Simulation summary

Formula & Space group & Case & Functional & Density of states within about 0.2 eV of the Fermi level [states/eV per atom] \\
\hline
HfTiSi2 & Pmc21 & (010) surface, 15.3 Å film & PBEsol & 0.609 \\